First-principles data

ωB97X-D3(BJ) predicts that the gas-phase protonolysis TS for Zr(NH2)Cl3 + NH3 → Zr(NH2)2Cl2 + HCl (on the singlet surface) has an abs(ν_imag) of 119 1/cm and a net Hirshfeld charge on the first reactant moiety of 0.01 e.
ωB97X-D3(BJ) gives the transition state of the gas-phase reaction Hf(CH3)2Cp2 + SiH3OSiOSiH3 → Hf(Si(CH3)(OSiH3)2)(CH3)Cp2 (singlet path; second reactant: a molecular model of a twofold Si, which is a silylene; surface modeled: silica) an abs(ν_imag) of 31 1/cm and a net Hirshfeld charge on the first reactant moiety of 0.07 e.
ωB97X-D3(BJ) gives the transition state for the protolysis reaction RuCl4 + (CH3)3CNH2 → Ru((CH3)3CNH)Cl3 + HCl in the gas phase (on the singlet surface) an abs(ν_imag) of 417 1/cm and a net Hirshfeld charge on the first reactant moiety of -0.11 e.
ωB97X-D3(BJ) gives the gas-phase protonolysis TS for WBr5 + CH3OH → W(CH3O)Br4 + HBr (via the spin-doublet route) an abs(ν_imag) of 870 1/cm, a net Hirshfeld charge on the first reactant moiety of -0.10 e and a net spin population on the first reactant fragment of 1.00.
ωB97X-D3(BJ) predicts that the gas-phase Zr(N(CH3)2)4/SiH4 silylation transition state leading to Zr(N(CH3)2)3(SiH3) + HN(CH3)2 (on the singlet surface) has an abs(ν_imag) of 1367 1/cm, a r(Zr–H) for the extra bond linking the two reactants of 2.18 Å, a Zr-H Mayer bond order (extra bond between the reactants) of 0.17 and a net Hirshfeld charge on the first reactant moiety of 0.16 e.
ωB97X-D3(BJ) gives the gas-phase protonolysis TS for BBr3 + CH3CH(CH3)OH → BBr2OCH(CH3)2 + HBr (on the singlet surface) an abs(ν_imag) of 949 1/cm and a net Hirshfeld charge on the first reactant moiety of -0.24 e.
ωB97X-D3(BJ) gives the transition state of the gas-phase ligand exchange GaF3 + Si(CH3)3(N(CH3)2) → Ga(N(CH3)2)F2 + SiF(CH3)3 (singlet path) an abs(ν_imag) of 118 1/cm and a net Hirshfeld charge on the first reactant moiety of -0.15 e.
ωB97X-D3(BJ) gives the gas-phase protonolysis TS for TaI5 + PH3 → Ta(PH2)I4 + HI (on the singlet surface) an abs(ν_imag) of 42 1/cm and a net Hirshfeld charge on the first reactant moiety of 0.03 e.
ωB97X-D3(BJ) gives the transition state of the gas-phase protolysis TaH3Cp2 + CH3C(O)OH → TaH3(CH3C(O)O)Cp + CpH (on the singlet surface) an abs(ν_imag) of 1476 1/cm and a net Hirshfeld charge on the first reactant moiety of -0.07 e.
B3LYP-D4/C-PCM predicts that the first transition state in the aqueous cleavage of the In-O bond of [In(OH)3-OSi(OH)3]⁻ (a cluster model of a silicate of In) by HF (3 further explicit waters, etchant at 1 mol/L, a path on which the metal first binds the new group; at this point: In-F forms) has a magnitude of the unstable-mode frequency of 95 1/cm.
ωB97X-D3(BJ) gives the transition state of the gas-phase ligand exchange Hf(N(CH3)2)4 + SiCl4 → Hf(N(CH3)2)3Cl + SiCl3N(CH3)2 (on the singlet surface) an abs(ν_imag) of 44 1/cm, a r(Hf–Cl) for the extra bond linking the two reactants of 2.95 Å, a Hf-Cl Mayer bond order (extra bond between the reactants) of 0.26 and a net Hirshfeld charge on the first reactant moiety of 0.06 e.
ωB97X-D3(BJ) predicts that the transition state of the gas-phase ligand exchange SiH(N(CH3)2)3 + SiH2Cl2 → SiCl(N(CH3)2)3 + SiH3Cl (singlet path) has an abs(ν_imag) of 150 1/cm, a Si···Si separation in the additional bonding interaction between the two reactants of 3.04 Å, a Mayer bond order of the additional Si–Si bond between the two reactants of 0.15 and a net Hirshfeld charge on the first reactant moiety of 0.33 e.
ωB97X-V gives the transition state of the gas-phase abstraction Ni(dmap)2 + OH → Ni(CH3N(CH2)CH2CH(CH3)O)(dmap) + H2O (doublet path; dmap: 1-dimethylamino-2-propoxide) an abs(ν_imag) of 334 1/cm, a r(Ni–O) for the extra bond linking the two reactants of 1.85 Å, a Ni-O Mayer bond order (extra bond between the reactants) of 0.68, a net Hirshfeld charge on the first reactant moiety of 0.22 e and a net spin population on the first reactant fragment of 0.92.
ωB97X-D3(BJ) predicts that the transition state of the gas-phase abstraction Cu(iPr-amd) + O → Cu(CH3CH(CH2)NC(CH3)NCH(CH3)CH3) + OH (triplet path; iPr-amd: N,N'-diisopropylacetamidinate) has an abs(ν_imag) of 1933 1/cm, a r(Cu–O) for the extra bond linking the two reactants of 1.80 Å, a Cu-O Mayer bond order (extra bond between the reactants) of 0.95, a net Hirshfeld charge on the first reactant moiety of 0.46 e and a net spin population on the first reactant fragment of 1.38.
ωB97X-D3(BJ) gives the transition state of the gas-phase ligand exchange Ti(CH3)2Cp2 + Si2H6 → TiH(CH3)Cp2 + CH3SiH2SiH3 (singlet path) an abs(ν_imag) of 147 1/cm, a r(Ti–Si) for the extra bond linking the two reactants of 2.88 Å, a Ti-Si Mayer bond order (extra bond between the reactants) of 0.32 and a net Hirshfeld charge on the first reactant moiety of 0.22 e.
ωB97X-D3(BJ) predicts that the transition state of the gas-phase ligand exchange SiH(N(CH3)2)3 + BH3 → SiH2(N(CH3)2)2 + BH2N(CH3)2 (on the singlet surface) has an abs(ν_imag) of 145 1/cm, a r(Si–B) for the extra bond linking the two reactants of 2.39 Å, a Si-B Mayer bond order (extra bond between the reactants) of 0.23 and a net Hirshfeld charge on the first reactant moiety of 0.15 e.
ωB97X-D3(BJ) predicts that the transition state of the gas-phase ligand exchange Rh(CH2CHCH2)3 + Al(N(CH3)2)3 → Rh(CH2CHCH2)2(N(CH3)2) + Al(CH2CHCH2)(N(CH3)2)2 (step 1 of 2 on the singlet surface) has an abs(ν_imag) of 61 1/cm and a net Hirshfeld charge on the first reactant moiety of 0.11 e.
ωB97X-D3(BJ) gives the transition state of the gas-phase protolysis NbH3Cp2 + CH3OH → NbH2(CH3O)Cp2 + H2 (on the singlet surface) an abs(ν_imag) of 721 1/cm, a r(Nb–H) for the extra bond linking the two reactants of 2.14 Å, a Nb-H Mayer bond order (extra bond between the reactants) of 0.17 and a net Hirshfeld charge on the first reactant moiety of 0.26 e.
ωB97X-D3(BJ) gives the transition state of the gas-phase ligand exchange In(CH3)3 + SnCl4 → In(CH3)2Cl + Sn(CH3)Cl3 (singlet path) an abs(ν_imag) of 98 1/cm and a net Hirshfeld charge on the first reactant moiety of -0.04 e.
ωB97X-D3(BJ) predicts that the transition state of the gas-phase silylation Ti(CH3)2Cp2 + SiH4 → Ti(SiH3)(CH3)2Cp + CpH (on the singlet surface) has an abs(ν_imag) of 127 1/cm, a r(Ti–H) for the extra bond linking the two reactants of 1.98 Å, a Ti-H Mayer bond order (extra bond between the reactants) of 0.17, a r(C–Si) for the extra bond linking the two reactants of 2.57 Å, a C-Si Mayer bond order (extra bond between the reactants) of 0.14 and a net Hirshfeld charge on the first reactant moiety of 0.07 e.
ωB97X-D3(BJ) gives the transition state of the gas-phase silylation Ti(N(CH3)2)2Cl2 + Si2H6 → Ti(N(CH3)2)2(SiH3)Cl + SiH3Cl (on the singlet surface) an abs(ν_imag) of 150 1/cm, a r(Ti–Si) for the extra bond linking the two reactants of 2.89 Å, a Ti-Si Mayer bond order (extra bond between the reactants) of 0.24, a r(N–Si) for the extra bond linking the two reactants of 2.65 Å, a N-Si Mayer bond order (extra bond between the reactants) of 0.15 and a net Hirshfeld charge on the first reactant moiety of 0.11 e.
ωB97X-D3(BJ) gives the transition state of the gas-phase oxidative addition Ir(C2H4)Cp + CH4 → IrH(C2H4)(CH3)Cp (step 2 of 2 on the singlet surface) an abs(ν_imag) of 563 1/cm and a net Hirshfeld charge on the first reactant moiety of -0.04 e.
ωB97X-D3(BJ) predicts that the transition state of the gas-phase protolysis Sc(Me-amd)Cp2 + CH3OH → Sc(CH3O)Cp2 + HMe-amd (singlet path; HMe-amd: N,N'-dimethylacetamidine, Me-amd: N,N'-dimethylacetamidinate) has an abs(ν_imag) of 82 1/cm and a net Hirshfeld charge on the first reactant moiety of -0.08 e.
ωB97X-D3(BJ) gives the transition state of the gas-phase silylation Ni(dmap)2 + SiH2Cl2 → Ni(SiHCl2)(dmap) + Hdmap (triplet path, step 2 of 2; Hdmap: 1-dimethylamino-2-propanol, dmap: 1-dimethylamino-2-propoxide) an abs(ν_imag) of 124 1/cm, a r(Ni–Cl) for the extra bond linking the two reactants of 2.71 Å, a Ni-Cl Mayer bond order (extra bond between the reactants) of 0.23, a net Hirshfeld charge on the first reactant moiety of 0.32 e and a net spin population on the first reactant fragment of 1.98.
ωB97X-D3(BJ) predicts that the transition state of the gas-phase reaction Ru(acac)2(CO) + SiH3NHSiH3 → RuH(N(SiH3)2)(acac)2(CO) (singlet path; second reactant: a molecular model of an imide bridge; surface modeled: silicon nitride; acac: acetylacetonate) has an abs(ν_imag) of 201 1/cm, a r(C–H) for the extra bond linking the two reactants of 1.37 Å, a C-H Mayer bond order (extra bond between the reactants) of 0.40 and a net Hirshfeld charge on the first reactant moiety of 0.42 e.
ωB97X-D3(BJ) predicts that the transition state for the protolysis reaction TaCl5 + CH3C(O)OH → Ta(CH3C(O)O)Cl4 + HCl in the gas phase (on the singlet surface) has an abs(ν_imag) of 126 1/cm and a net Hirshfeld charge on the first reactant moiety of 0.01 e.
B3LYP-D4/C-PCM predicts that the transition state in the aqueous cleavage of the Ta-N bond of TaO(OH)2-NHTaO(OH)2 (a cluster model of the oxidised surface of a nitride of Ta) by water (3 further explicit waters, in pure water, hydrolysis; at this point: Ta-N breaks) has a magnitude of the unstable-mode frequency of 56 1/cm.
ωB97X-D3(BJ) predicts that the transition state of the gas-phase oxidative addition IrCp(CO) + GeH4 → IrH(GeH3)Cp(CO) (triplet path) has an abs(ν_imag) of 114 1/cm, a net Hirshfeld charge on the first reactant moiety of -0.01 e and a net spin population on the first reactant fragment of 1.80.
ωB97X-D3(BJ) predicts that the gas-phase protonolysis TS for AlH(C2H5)2 + H2 → AlH2(C2H5) + C2H6 (on the singlet surface) has an abs(ν_imag) of 1378 1/cm, a r(Al–H) for the extra bond linking the two reactants of 1.65 Å, an Al-H Mayer bond order (extra bond between the reactants) of 0.31 and a net Hirshfeld charge on the first reactant moiety of 0.02 e.
ωB97X-D3(BJ) gives the TS for the homogeneous vapor-phase exchange of ligands that converts MoOF4 and SiH2I2 into MoOF3I and SiH2FI (on the singlet surface) an abs(ν_imag) of 73 1/cm and a net Hirshfeld charge on the first reactant moiety of -0.11 e.
ωB97X-V predicts that the gas-phase protonolysis TS for WH(O)Cl3 + H2 → WH2(O)Cl2 + HCl (on the singlet surface) has an abs(ν_imag) of 696 1/cm, a r(W–H) for the extra bond linking the two reactants of 2.01 Å, a W-H Mayer bond order (extra bond between the reactants) of 0.22 and a net Hirshfeld charge on the first reactant moiety of -0.09 e.
ωB97X-D3(BJ) predicts that the transition state of the gas-phase ligand exchange RhCl3 + Si(CH3)3(N(CH3)2) → Rh(N(CH3)2)Cl2 + SiCl(CH3)3 (via the spin-triplet route) has an abs(ν_imag) of 134 1/cm, a net Hirshfeld charge on the first reactant moiety of -0.12 e and a net spin population on the first reactant fragment of 1.93.